DFT results

## glassy InGaZnO₄, O atom (bonded to 2 In and 1 Ga; 3.15 Å from the defect) at an O vacancy (charge 0; the missing O was bonded to 2 In and 1 Ga; nearest metals In at 1.4 Å, Ga at 1.7 Å, In at 2.2 Å, Ga at 3.7 Å and Ga at 3.7 Å)
LAK on r2SCAN geometries results
remark: such values missed their lab check; a learned potential made the glass
C_Q(¹⁷O): 2.32 MHz